| Crystal | Space group | Functional | Conduction-band density-of-states effective mass [m₀] | Conduction band effective density of states Nc at 300 K [cm^-3] | ΔE to next CB [eV] | Effective mass (holes) [m₀] | mdh* [m₀] | Effective DOS Nv (T = 300 K) [cm^-3] |
|---|---|---|---|---|---|---|---|---|
| cesium potassium titanium selenide (CsKTiSe3) | C2/m | r2SCAN+rVV10 | 6.2 | 3.9e+20 | 0.73 | 3.7 | 5.8 | 3.5e+20 |